Calculations on V_S^0 (next to 6 Y) in trigonal MgY2S3 (P-3m1, no. 164) (supercell size: 24 atoms) with TM yield a density of states within about 0.4 eV of the Fermi energy of 0.348 states/eV per atom.
With rVV10, we obtain for BiSBr (P21/m) an effective mass of electrons of 0.29 m_0.
With r²SCAN+SOC, we obtain for V_Rh^0 in tetragonal Ta2Nb5Rh (I4/mmm, no. 139) (32-atom simulation cell, with respect to the elemental phases) (remark: doubtful: it includes the strain energy of another functional's geometry) a defect formation energy of 4.32 eV.
Calculations on a neutral Hf vacancy (site 2 of 4) in Hf4Zr3C7 (R3m) (42-atom cell) with DFT-PBEsol yield a density of states within about 0.4 eV of the Fermi energy of 0.270 states/eV per atom.
With DFT-PBEsol, we obtain for Sc6Zn5Sn (Cmmm) a computed energy band gap of 0.00 eV.
With HSEsol, we obtain for the MnP-type iron arsenide (001) surface (Pnma, no. 62) (11.8 Å thick film) (remark: not the ground state) a density of states within about 0.2 eV of the Fermi energy of 0.235 states/eV per atom, a spin polarization around the Fermi energy of 2.32 % and a highest spin magnetic moment among all atomic sites of 2.775 Bohr magnetons.
With r²SCAN+SOC, we obtain for tetragonal W4Rh5Zn (P4/mmm, no. 123) a density of states within about 0.2 eV of the Fermi energy of 0.447 states/eV per atom.
With PBEsol+DMFT, we obtain for C_N (6-fold site) in orthorhombic Mg3MnN3 (Cmcm, no. 63) (site fraction 1/12) a maximum long-time d-shell magnetic moment in the paramagnetic phase of 2.161 Bohr magnetons and a maximum equal-time d-shell moment of 2.581 Bohr magnetons.